interstitial H at the Σ5 (210)[001] symmetric tilt grain boundary in diamond-cubic Si, most stable site, charge +1, one solute atom per 0.99 nm² by r2SCAN (remark: no finite-size charge correction) → d_min(H-Si) at the H solute 1.66 angstrom, Voronoi volume of the H solute 19.7 Å^3